Computed values

At the LDA level, InGaAl2P4 (space group P1) shows a cell parameter a of 3.887 Å, a length of lattice vector b of 6.407 Å, a c-axis lattice parameter of 6.740 Å, a density ρ of 3.585 g/cc, an average nearest-neighbor distance of 2.361 Å and an average bond length from In to its 4 closest atoms of 2.487 Å.

At the GGA-PBE level, the (10-10) facet of MnBi (space group P63/mmc) (3.7 Å thick) shows an average nearest-neighbor distance of 2.804 Å, a film thickness t from the outermost nuclear positions of 2.174 Å and a separation of the closest pair of atoms of 2.804 Å.

According to RPBE, the (110) facet of B2 ScAl (space group Pm-3m) (16.6 Å thick) (remark: doubtful: it includes the strain energy of another functional's geometry) has a γ_surf of 1.14 J m⁻².

At the WC level, a (0001) film of Rb3Bi (about 12 Å thick, with Na for the outermost Rb) shows an ionization potential (IP) of 3.07 eV.

According to r²SCAN, the (0001) facet of 4H-Ge (6.7 Å thick hydrogen-passivated film) has an ionization potential (IP) of 4.73 eV.

According to GGA-PBEsol, a neutral antimony vacancy in BSbO4 (space group I-4) (supercell of 24 atoms) has a total spin moment ms of the cell of 4.997 μ_B and a max. atomic spin moment ms of 0.919 μ_B.

According to GGA-PBE, HfZr2N3 (space group I4/mmm) has a formation energy from the elements of -1.76 eV per atom.

At the GGA-PBEsol level, a (11-20)-oriented film of ZrB2 (thickness ≈ 8 Å, Hf substituted for the outermost Zr) shows an average nearest-neighbor distance of 2.006 Å, a vertical distance between the top and bottom atoms of 6.380 Å and a nearest-neighbour separation between a substitutional atom and the host film of 2.531 Å.